Calculated properties

- bare Co(0001) substrate, ordered monolayer of the alcohol C18H38O (R-OH → RO* + ½ H2, R = octadecyl), 4.76 molecules/nm², 1 per cell: rev-vdW-DF2 (remark: this kind of calculation missed its lab check; such tilts were far too large) tilt angle of the tails relative to the surface normal 35 deg
- pristine (100) face of TiN, ordered monolayer of the carboxylic acid C19H38O2 (R-COOH → RCOO* + ½ H2, R = octadecyl), 3.74 molecules/nm², 1 per cell: rev-vdW-DF2 (remark: this kind of calculation missed its lab check; such tilts were far too large) tilt angle of the tails relative to the surface normal 48 deg
- bare Au(111) substrate, ordered monolayer of the phosphonic acid C6H6F9O3P (R-PO(OH)2 → RPO3H* + ½ H2, R = 1H,1H,2H,2H-perfluorohexyl), 2.29 molecules/nm², 1 per cell: rev-vdW-DF2 (remark: this kind of calculation missed its lab check; such tilts were far too large; without the herringbone reconstruction) tilt angle of the tails relative to the surface normal 68 deg
- bare W(110) substrate, ordered monolayer of the thiol C6HF5S (R-SH → RS* + ½ H2, R = pentafluorophenyl), 2.83 molecules/nm², 1 per cell: rev-vdW-DF2 (remark: this kind of calculation missed its lab check; such tilts were far too large; a packing with broken molecules is lower, so the layer may not last) tilt angle of the tails relative to the surface normal 42 deg
- bare AlN(10-10), ordered monolayer of the thiol C11H25NS (R-SH → RS* + H*, R = 11-aminoundecyl, H* on a surface anion), 3.24 molecules per nm², 1 per cell: rev-vdW-DF2 (remark: this kind of calculation missed its lab check; such tilts were far too large) tilt angle of the tails relative to the surface normal 54 deg
- bare tetragonal SrTiO3(001), SrO-ended, ordered monolayer of the thiol C18H38S (R-SH → RS* + H*, R = octadecyl, H* on a surface anion), 3.3 molecules/nm², 1 per cell: rev-vdW-DF2 (remark: this kind of calculation missed its lab check; such tilts were far too large) tilt angle of the tails relative to the surface normal 54 deg
- β-Si3N4(0001) (6.0 OH/nm², 6.0 NH/nm²), ordered monolayer of the silanetriol C6H7F9O3Si (O-H* + R-Si(OH)3 → O-Si(OH)2R* + H2O, R = 1H,1H,2H,2H-perfluorohexyl), 2 molecules/nm², 1 per cell: rev-vdW-DF2 (remark: this kind of calculation missed its lab check; such tilts were far too large; the silanes aren't cross-linked) tilt angle of the tails relative to the surface normal 62 deg
- clean wurtzite ZnO(10-10), ordered monolayer of the carboxylic acid C13H10O2 (R-COOH → RCOO* + H*, R = biphenyl-4-yl, H* on a surface anion), 2.98 molecules/nm², 1 per cell: rev-vdW-DF2 (remark: this kind of calculation missed its lab check; such tilts were far too large) tilt angle of the tails relative to the surface normal 49 deg